* Pt-Ag-Au compound PtAgAu (#156): r²SCAN average Bader volume per Pt atom 17.2 Å³, average Bader volume per Ag atom 15.1 Å³, average Bader volume per Au atom 17.1 Å³
* praseodymium cobalt carbide PrCoC₂ (#9): r²SCAN average Bader volume per Pr atom 18.0 Å³, average Bader volume per Co atom 12.9 Å³, average Bader volume per C atom 10.9 Å³
* Bi3CuO6 (P21): r2SCAN+U average Bader volume per Bi atom 18.2 Å³, average Bader volume per Cu atom 12.0 Å³, average Bader volume per O atom 14.2 Å³
* Cr-Fe-Pt compound CrFe₂Pt₉ (#123): r²SCAN average Bader volume per Cr atom 9.6 Å³, average Bader volume per Fe atom 9.5 Å³, average Bader volume per Pt atom 16.5 Å³
* silver copper fluoride Ag₇CuF₁₂ (#2): r2SCAN+U average Bader volume per Ag atom 17.2 Å³, average Bader volume per Cu atom 9.3 Å³, average Bader volume per F atom 12.7 Å³
* K(HF)2(AsF6) (C2/m): r²SCAN average Bader volume per K atom 20.6 Å³, average Bader volume per As atom 5.0 Å³, average Bader volume per H atom 1.1 Å³, average Bader volume per F atom 15.8 Å³
* Ba-Mg-Ag compound Ba₂Mg₁₅Ag₂ (#166): r²SCAN average Bader volume per Ba atom 31.8 Å³, average Bader volume per Mg atom 21.4 Å³, average Bader volume per Ag atom 36.2 Å³
* HfNbGe₂Sb₂ (#99): r²SCAN average Bader volume per Hf atom 14.5 Å³, average Bader volume per Nb atom 15.4 Å³, average Bader volume per Ge atom 19.0 Å³, average Bader volume per Sb atom 25.8 Å³
* barium strontium protactinium nitride Ba₃SrPa₂N₆ (#12): r²SCAN average Bader volume per Ba atom 24.7 Å³, average Bader volume per Sr atom 17.7 Å³, average Bader volume per Pa atom 17.5 Å³, average Bader volume per N atom 16.8 Å³
* La-Ag-Zn compound LaAg₂Zn₃ (#63): r²SCAN average Bader volume per La atom 24.5 Å³, average Bader volume per Ag atom 20.8 Å³, average Bader volume per Zn atom 17.2 Å³
* Sr-Pd-Ag-Zn compound Sr₂PdAg₃Zn₄ (#115): r²SCAN average Bader volume per Sr atom 19.7 Å³, average Bader volume per Pd atom 24.1 Å³, average Bader volume per Ag atom 25.1 Å³, average Bader volume per Zn atom 18.3 Å³
* layered perovskite Nd₂Ti₂O₇: r²SCAN average Bader volume per Nd atom 15.9 Å³, average Bader volume per Ti atom 7.0 Å³, average Bader volume per O atom 13.0 Å³
* Sr2Ag3Sn6 (P-62m): r²SCAN average Bader volume per Sr atom 21.6 Å³, average Bader volume per Ag atom 25.8 Å³, average Bader volume per Sn atom 30.0 Å³
* Ni-Cu-Au compound NiCu₅Au₄ (#123): r²SCAN average Bader volume per Ni atom 11.5 Å³, average Bader volume per Cu atom 11.0 Å³, average Bader volume per Au atom 17.8 Å³
* copper platinum oxide Cu₃PtO₆ (#1): r2SCAN+U average Bader volume per Cu atom 8.4 Å³, average Bader volume per Pt atom 11.9 Å³, average Bader volume per O atom 10.7 Å³
* sodium silver zinc chloride NaAgZn₂Cl₆ (#15): r2SCAN+rVV10 average Bader volume per Na atom 9.2 Å³, average Bader volume per Ag atom 19.1 Å³, average Bader volume per Zn atom 12.7 Å³, average Bader volume per Cl atom 30.4 Å³
* strontium cerium zirconium nitride Sr₃Ce₂ZrN₆ (#12): r²SCAN average Bader volume per Sr atom 17.1 Å³, average Bader volume per Ce atom 16.8 Å³, average Bader volume per Zr atom 11.8 Å³, average Bader volume per N atom 16.3 Å³
* SnSbAs (#44): r2SCAN+rVV10 average Bader volume per Sn atom 24.2 Å³, average Bader volume per Sb atom 28.6 Å³, average Bader volume per As atom 26.2 Å³
* Y4Nb2Al3C3 (C2/c): r²SCAN average Bader volume per Y atom 15.7 Å³, average Bader volume per Nb atom 15.8 Å³, average Bader volume per Al atom 27.3 Å³, average Bader volume per C atom 16.1 Å³
* Ba-Ir-Cu-Zn compound Ba₄Ir₂CuZn (#187): r2SCAN+rVV10 average Bader volume per Ba atom 45.5 Å³, average Bader volume per Ir atom 31.5 Å³, average Bader volume per Cu atom 18.5 Å³, average Bader volume per Zn atom 18.6 Å³
* V-W-Fe compound V₃WFe₂ (#123): r²SCAN average Bader volume per V atom 10.6 Å³, average Bader volume per W atom 18.4 Å³, average Bader volume per Fe atom 14.9 Å³
* NaH₂ICl₈ (#12): r2SCAN+rVV10 average Bader volume per Na atom 9.3 Å³, average Bader volume per H atom 3.9 Å³, average Bader volume per I atom 16.9 Å³, average Bader volume per Cl atom 32.3 Å³
* Cu(O₂)F (#20): r2SCAN+rVV10 average Bader volume per Cu atom 9.2 Å³, average Bader volume per O atom 10.1 Å³, average Bader volume per F atom 11.5 Å³
* Re-Ir-Pd compound Re₆IrPd (#187): r²SCAN average Bader volume per Re atom 14.2 Å³, average Bader volume per Ir atom 16.5 Å³, average Bader volume per Pd atom 14.5 Å³